DFT results

| compound | symmetry | system | method | result |
|---|---|---|---|---|
| CoPd5Te | P4/mmm | double counting: fixed, bands: pbesol, kelvin: 600 | PBEsol+DMFT at 600 K with a fixed double counting | DMFT magnetic-ion character of the band-edge states (lesser of the two edge values, 0 if there is no gap or a broad band defines it) 0.00 % |
| TiV2C3 | #12 | - | r2SCAN | calculated density 5.55 g cm⁻³; decomposition energy ΔEd (compound minus competing phases) 44 meV atom⁻¹; cohesive energy (E_coh) 6.83 eV atom⁻¹; D(EF) 0.46 per eV per atom |